Calculated properties

Calculations on Pb_Ge in Ge₄Se₃S [P1̄] (an ordered alloy, on the 2i site with 1 S + 2 Se neighbours at a mean 2.53 Å) with hybrid DFT (HSE06) yield a distance from the Pb atom to its nearest neighbour, S (charge 0) of 2.76 Å and a displacement of the Pb atom from the lattice site (charge 0) of 0.27 Å.